amorphous Al2SiO5, one He atom, at one cell's bottleneck, in a ring of 2 Al, 3 Si and 5 O atoms, centred 1.67 Å from the nearest atom of the undisturbed glass, closest contact He to O 2.08 Å, at the transition state by r²SCAN+rVV10 (remark: a learned potential made the glass) => highest harmonic frequency of the guest (host atoms fixed) 700 1/cm, ω_harm of the guest (2nd highest mode, fixed host) 440 1/cm
methylated silica glass (SiCOH) with three Si atoms per methyl group (simulation cell Si₃₀C₁₀O₅₅H₃₀), one HF molecule, site of lowest insertion energy in one supercell, nearest atom of the unperturbed glass 2.65 Å from its center, tightest contact H–O 1.70 Å, thermal motion neglected by r²SCAN+rVV10 (remark: the glass is a bond-switching model) => highest harmonic frequency of the guest (host atoms fixed) 3560 1/cm, ω_harm of the guest (2nd highest mode, fixed host) 730 1/cm, 3rd highest harmonic frequency from the guest-only partial Hessian 650 1/cm, 4th highest guest harmonic frequency in the frozen-host approximation 170 1/cm, 5th highest guest harmonic frequency in the frozen-host approximation 70 1/cm
non-crystalline SiBCN with 8 atom % H (represented by Si₂₈B₂₄N₅₄C₈H₁₀), one H2O molecule, site of lowest insertion energy in one supercell, nearest atom of the unperturbed glass 1.89 Å from its center, tightest contact O–B 1.59 Å, thermal motion neglected by r²SCAN+rVV10 (remark: the glass is a bond-switching model; for the intact gas, which may also react with the glass) => 7th highest guest harmonic frequency in the frozen-host approximation 480 1/cm, 8th highest guest harmonic frequency in the frozen-host approximation 370 1/cm, 9th highest guest harmonic frequency in the frozen-host approximation 300 1/cm
Si₄₆N₃₂C₂₆H₂₈ model of a-SiCN:H at 21 at% H, one triplet O2 molecule, site of lowest insertion energy in one supercell, nearest atom of the unperturbed glass 2.15 Å from its center, tightest contact O–H 2.10 Å, thermal motion neglected by r²SCAN+rVV10 (remark: the glass is a bond-switching model; the search can miss sites where the gas takes an electron or reacts; for the intact gas, which may also react with the glass) => highest harmonic frequency of the guest (host atoms fixed) 1480 1/cm, ω_harm of the guest (2nd highest mode, fixed host) 170 1/cm, 3rd highest harmonic frequency from the guest-only partial Hessian 150 1/cm, 4th highest guest harmonic frequency in the frozen-host approximation 120 1/cm, 5th highest guest harmonic frequency in the frozen-host approximation 100 1/cm, 6th highest guest harmonic frequency in the frozen-host approximation 90 1/cm